formula	symmetry	functional	mean atomic volume [Å3/atom]
orthorhombic thallium copper zirconium selenide TlCuZrSe3	Cmcm	r2SCAN+rVV10	23.4